Computed values

We ran r2SCAN on CaY2Pt9 in R-3m and found that its interband imaginary permittivity ε″ at 0.5 eV is 85, its interband imaginary permittivity ε″ at 0.75 eV is 53, its interband imaginary permittivity ε″ at 1 eV is 36, its interband imaginary permittivity ε″ at 1.25 eV is 43, its interband imaginary permittivity ε″ at 1.5 eV is 32 and its interband imaginary permittivity ε″ at 2 eV is 23.
When hollandite KRu4O8 is calculated with r2SCAN, the interband imaginary permittivity ε″ at 0.5 eV is 5.1, the interband imaginary permittivity ε″ at 0.75 eV is 9.0, the interband imaginary permittivity ε″ at 1 eV is 7.9, the interband imaginary permittivity ε″ at 1.25 eV is 6.2, the interband imaginary permittivity ε″ at 1.5 eV is 15 and the interband imaginary permittivity ε″ at 2 eV is 6.0.
We ran r2SCAN on Ca4GaSn in C2/c, No. 15 and found that its interband imaginary permittivity ε″ at 3 eV is 6.8 and its interband imaginary permittivity ε″ at 5 eV is 4.9.
When La2Pd4PtGe3 in P-4m2, No. 115 is calculated with r2SCAN, the interband imaginary permittivity ε″ at 3 eV is 8.1 and the interband imaginary permittivity ε″ at 5 eV is 7.2.
When Ni8BAs2 in C2/m is calculated with r2SCAN, the interband imaginary permittivity ε″ at 3 eV is 11 and the interband imaginary permittivity ε″ at 5 eV is 7.5.
We ran r2SCAN on BaAu4Ge3 in P4/mmm and found that its interband imaginary permittivity ε″ at 3 eV is 12 and its interband imaginary permittivity ε″ at 5 eV is 6.0.
We ran r2SCAN on Ti3Ni2Cu3 in P-62m and found that its interband imaginary permittivity ε″ at 3 eV is 18 and its interband imaginary permittivity ε″ at 5 eV is 8.8.
We ran r2SCAN on La6In5Bi in Immm, No. 71 and found that its interband imaginary permittivity ε″ at 3 eV is 11 and its interband imaginary permittivity ε″ at 5 eV is 7.3.
We ran r2SCAN on Y2Ni5C3 in P4/mbm, No. 127 and found that its interband imaginary permittivity ε″ at 3 eV is 9.9 and its interband imaginary permittivity ε″ at 5 eV is 7.4.
When Sc8Rh in I4/mmm is calculated with r2SCAN, the interband imaginary permittivity ε″ at 3 eV is 8.5 and the interband imaginary permittivity ε″ at 5 eV is 5.5.
We ran r2SCAN on L21 Ru2FeSi and found that its interband imaginary permittivity ε″ at 0.5 eV is 25, its interband imaginary permittivity ε″ at 0.75 eV is 13, its interband imaginary permittivity ε″ at 1 eV is 18, its interband imaginary permittivity ε″ at 1.25 eV is 16, its interband imaginary permittivity ε″ at 1.5 eV is 14 and its interband imaginary permittivity ε″ at 2 eV is 26.
When Sc2PdPt2Zn in Ibam, No. 72 is calculated with r2SCAN, the interband imaginary permittivity ε″ at 0.5 eV is 79, the interband imaginary permittivity ε″ at 0.75 eV is 64, the interband imaginary permittivity ε″ at 1 eV is 45, the interband imaginary permittivity ε″ at 1.25 eV is 31, the interband imaginary permittivity ε″ at 1.5 eV is 26 and the interband imaginary permittivity ε″ at 2 eV is 26.